DFT results

formula, symmetry, case, experimental value, functional, result
ScHfZr2Ni2, Cmmm, -, -, DFT (r2SCAN), ΔHf -0.3 eV/atom
Lu6UO12, R-3, -, -, DFT (r2SCAN), calculated energy gap 1.9 eV
PN, Pnma, -, -, hybrid DFT (HSE06), magnetic moment per atom 0.0 Bohr magnetons per atom
monoclinic Ti2O3F2, Cm, -, -, vdW-DF3-opt2, magnetic moment per atom 0.0 Bohr magnetons per atom
orthorhombic Ra2SrI6, Immm, -, -, DFT (r2SCAN), ΔHf -2.0 eV/atom
LiPaN2, R-3m, -, -, DFT (r2SCAN), static dielectric constant κ 29
trigonal PdZrSe2, P3m1, -, -, DFT (r2SCAN), static dielectric constant κ 34
cubic FrMgF3, Pm-3m, -, -, hybrid DFT (HSE06), calculated energy gap 7.8 eV
Si2B3P3, R3m, -, -, DFT (r2SCAN), magnetic moment per atom 0.0 Bohr magnetons per atom
HfTiO4, Pca21, temperature: 300, -, DFT (r2SCAN), "lattice thermal conductivity along the most conductive direction at 300 K (BTE, r2SCAN) 2.97 W m⁻¹ K⁻¹; direction-averaged phonon thermal conductivity of the isotopically pure crystal at 300 K from the Boltzmann transport equation with r2SCAN 2.62 W m⁻¹ K⁻¹; r2SCAN BTE 4ph share of heat-carrying phonon scattering at T = 300 K 8 %; phonon mean free path at which the normalized cumulative κL reaches 0.5 (BTE with r2SCAN, T = 300 K) 7.3 nm"
trigonal Li2Mg4Hf9N14, P-3m1, "wavelength: 633, thickness: 10", -, "r2SCAN, for the best-conducting or the mean polarisation", lowest plasmon energy for the electric field along the most conductive direction or averaged over directions 1.91 eV
cubic Y3GaC, Pm-3m, -, -, DFT (r2SCAN), localized surface plasmon resonance quality factor −ε1/ε2 at 532 nm 0.00; reflectance at 532 nm 45 %; light transmittance τv of a layer of thickness 10 nm under daylight illumination 27 %; variation of reflectance R with polarisation at 532 nm 0 points
Sb2OS2, P21/m, -, -, r2SCAN+D4, ΔHf -0.6 eV/atom
zinc-blende GaSb, F-43m, -, static permittivity 15.7 (300 K), DFT (r2SCAN), static dielectric constant κ 17
orthorhombic ZrGa2, Imma, -, -, DFT (r2SCAN), ΔHf -0.6 eV/atom
K2Na(BF4)3, P213, -, -, r2SCAN+rVV10, cell volume per atom 15 Å³/atom
ZrSi2-type hafnium digermanide, -, -, -, "phonons alone in r2SCAN, at 300 K", r2SCAN electron mean free path at 300 K 9.6 nm
Ta9O21(PO4), I-4, -, -, hybrid DFT (HSE06), magnetic moment per atom 0.0 Bohr magnetons per atom
monoclinic bismuth triselenide, C2/m, -, "Bi2Se3 (R-3m): cohesive energy 2.62 eV per atom (heats of formation); Bi2Se3 (tetradymite, R-3m): density 7.51 g/cm³", r2SCAN+rVV10, theoretical density 7.56 g/cm3; energy relative to competing phases 61 meV/atom; atomization energy per atom 3.02 eV/atom
monoclinic YZrF7, P21/m, -, -, DFT (r2SCAN), magnetic moment per atom 0.0 Bohr magnetons per atom
trigonal PbPO3F, P31, -, -, DFT (r2SCAN), cell volume per atom 18 Å³/atom
trigonal YBiBr6, P312, -, -, DFT (r2SCAN), ΔHf -1.5 eV/atom
orthorhombic dicalcium stannate, Pbam, -, -, "HSE06, of the electrons alone, at long wavelengths", birefringence 0.055; refr. index 1.865
Na2Li(SH)3, Cm, -, -, r2SCAN+rVV10, ΔHf -0.8 eV/atom